First-principles data

According to revPBE+D3(BJ), the (110) elemental silver surface (5.7 Å film) has a work function of 4.0 eV. Experiment gives it a work function of 4.52 eV (single crystal, (110) face, photoelectric).
According to RPBE, the (11-20) surface of layered LiCoO2 (R-3m) (8.4 Å film) has a work function of 4.0 eV. Experiment gives LiCoO2 (R-3m) a work function of 4.36 eV (p-type).
According to DFT (PBE), the (110) niobium arsenide surface (I4<sub>1</sub>md, tetragonal) (6.1 Å film) has a work function of 3.8 eV.
At the DFT (PBEsol) level, the (100) Ge1 Si5 W3 surface (Fmm2, orthorhombic) (4.6 Å film) shows a work function of 4.6 eV.